{"compound": "(110)-oriented PtGaGe surface", "space_group": "F4̄3m, cubic", "method": "DFT (r2SCAN)", "work function [eV]": 4.78}
{"compound": "SrLa₂AlO₄N", "space_group": "I4/mcm, tetragonal", "method": "hybrid DFT (HSE06)", "theoretical band gap [eV]": 2.53}
{"compound": "Os₃As₂S₄", "space_group": "P2₁/c, monoclinic", "method": "hybrid DFT (HSE06)", "theoretical least direct gap [eV]": 1.46, "theoretical band gap with spin-orbit coupling [eV]": 1.29}
{"compound": "Na₂Si₉P₂", "space_group": "P4̄m2, tetragonal", "method": "r2SCAN+rVV10", "density [g/cm³]": 2.34, "energy above competing phases [meV/atom]": 75, "cohesive energy [eV/atom]": 4.19}
{"compound": "MgZnSn2As4", "space_group": "I-4", "system": "(110) surface", "method": "r2SCAN+rVV10", "surface energy [J/m2]": 0.78}
{"compound": "Nb₂MoIn", "space_group": "I4/mmm, tetragonal", "method": "DFT (r2SCAN)", "magnetic moment [μB/atom]": 0.00}
{"compound": "TiNi₂Pt", "space_group": "Cmcm, orthorhombic", "method": "DFT (r2SCAN)", "density [g/cm³]": 11.81, "energy above competing phases [meV/atom]": -31, "cohesive energy [eV/atom]": 5.60, "states at Fermi level [per eV per atom]": 0.15}
{"compound": "Gd(CN₂)F", "space_group": "Pnma, orthorhombic", "method": "r2SCAN+U ΔSCF, scaled to measurement", "remark": "in a strongly distorted host", "estimated energy of Ce³⁺'s lowest 4f-5d absorption [eV]": 3.45}
{"compound": "Ta7Fe6", "space_group": "R-3m", "method": "DFT (r2SCAN)", "largest atomic moment [μB]": 2.29, "magnetisation [T]": 0.00, "size of the spin polarisation at Fermi level [%]": 0.00, "lead of parallel spins over the best other order [meV per magnetic atom]": -43}
{"compound": "strontium lutetium oxide", "space_group": "Cmcm, orthorhombic", "method": "hybrid DFT (HSE06)", "theoretical least direct gap [eV]": 4.81, "theoretical band gap with spin-orbit coupling [eV]": 4.68}
{"compound": "Si7N8", "space_group": "Imm2", "method": "hybrid DFT (HSE06)", "theoretical least direct gap [eV]": 3.11}
{"compound": "RbAgIn2O4", "space_group": "P63/mmc", "method": "DFT (r2SCAN)", "density [g/cm³]": 6.67, "energy above competing phases [meV/atom]": 1, "cohesive energy [eV/atom]": 3.95}
{"compound": "(103̄)-oriented CaGe surface", "space_group": "P2₁/c, monoclinic", "method": "DFT (r2SCAN)", "surface energy [J/m2]": 0.72}
{"compound": "K₂PdS", "space_group": "P3₁21, trigonal", "method": "hybrid DFT (HSE06)", "magnetic moment [μB/atom]": 0.00}
{"compound": "Fe2CoPt", "space_group": "P4/mmm", "system": "(103) surface", "method": "DFT (r2SCAN)", "surface energy [J/m2]": 2.25}
{"compound": "KNbTe2", "space_group": "P63/mmc", "system": "(10-14) surface", "method": "r2SCAN+rVV10", "surface energy [J/m2]": 0.50}
{"compound": "V₂Si₄O₁₃", "space_group": "C2, monoclinic", "method": "r2SCAN+U", "density [g/cm³]": 2.50, "energy above competing phases [meV/atom]": 58}
{"compound": "β-krypton difluoride", "space_group": "P4₂/mnm, tetragonal", "method": "r2SCAN+rVV10", "density-of-states mass of the electrons [mₑ]": 8.34, "density-of-states mass of the holes [mₑ]": 2.41, "electrons' least distance to the next band, among the states near their edge [eV]": 0.00, "electron mass in the lightest direction [mₑ]": 0.85, "electron mass in the heaviest direction [mₑ]": 11.7, "distance from the electrons' edge to the other spin's [eV]": 0.00}
{"compound": "Zr₂CBi₂", "space_group": "P3̄m1, trigonal", "method": "DFT (r2SCAN)", "magnetic moment [μB/atom]": 0.00}
{"compound": "KSc₂₄Te₂₇", "space_group": "C2/m, monoclinic", "method": "r2SCAN+rVV10", "shear modulus [GPa]": 36, "Young's modulus [GPa]": 90}
{"compound": "CsLa₃SnTe₃", "space_group": "P2₁/m, monoclinic", "method": "DFT (r2SCAN)", "volume [Å³/atom]": 39.7}
{"compound": "BeGa₂Se₄", "space_group": "I4̄, tetragonal", "method": "r2SCAN+rVV10", "magnetic moment [μB/atom]": 0.00}
{"compound": "rhombohedral graphite (C)", "space_group": "R-3m", "method": "r2SCAN+D4", "bulk modulus [GPa]": 160, "experiment": "C (diamond, Fd-3m): bulk modulus = 442 GPa"}
{"compound": "Ti9C4O2", "space_group": "P-3c1", "system": "(10-11) surface", "method": "DFT (r2SCAN)", "surface energy [J/m2]": 2.39}
{"compound": "LaNi2Si2", "space_group": "I4/mmm", "method": "DFT (r2SCAN)", "formation energy [eV/atom]": -0.78}
{"compound": "LiMg2NiO4", "space_group": "C2/m", "system": "neutral Li vacancy", "method": "r2SCAN+U", "change of the net moment by a vacancy [μB]": -3}
{"compound": "LaOSe", "space_group": "P2₁/c, monoclinic", "method": "hybrid DFT (HSE06)", "theoretical band gap [eV]": 1.58}
{"compound": "Ba₈La₆H₃₂Se", "space_group": "R3̄, rhombohedral", "system": "point defect K_Ba", "method": "the study of a defect (r2SCAN+rVV10, against HSE06's band edges)", "dopant's formation energy in mid-gap [eV]": 1.31}
{"compound": "NaSrTaSiO6", "space_group": "F-43m", "method": "DFT (r2SCAN)", "magnetic moment [μB/atom]": 0.00}
{"compound": "(101̄)-oriented AgCuO₂ surface", "space_group": "C2/m, monoclinic", "method": "DFT (r2SCAN)", "surface energy [J/m2]": 0.24}
{"compound": "Nb₃Bi", "space_group": "P4/nmm, tetragonal", "method": "DFT (r2SCAN)", "mean surface energy of the equilibrium shape [J/m²]": 0.28, "share of the equilibrium shape on its main form of face [%]": 86, "flatness of the equilibrium shape": 11.39, "elongation of the equilibrium shape": 1, "sphericity of the equilibrium shape": 0.41}
{"compound": "Mg4Zn2As3N9", "space_group": "Cmc21", "method": "hybrid DFT (HSE06)", "magnetic moment [μB/atom]": 0.00}